DFT results

When MgPt2In in I4/mmm is calculated with DFT-HSE06, the enthalpy of formation is -0.84 eV atom⁻¹.
We ran DFT-PBEsol on Pd4Ag3Au in R-3m and found that its aggregate shear-wave velocity VS is 2.102 km/s and its Debye temperature (elastic) is 281.9 K.